DFT results

| formula | space group | functional | result |
|---|---|---|---|
| Zr3Au3Cu2 | P-62m | DFT-PBEsol | elastic stiffness constant C33 162.7 GPa; elastic stiffness constant C44 60.32 GPa; ν (Hill average) 0.353; speed of sound (longitudinal, polycrystalline) 4.264 km/s; transverse wave speed c_T in a polycrystalline solid 2.034 km/s; Debye temperature (elastic) 262.1 K |
| Zr₁₀Ga₃Bi₃ | P6̄2m, hexagonal | DFT-HSE06 | elastic stiffness constant C33 218.3 GPa; elastic stiffness constant C44 56.75 GPa; ν (Hill average) 0.271 |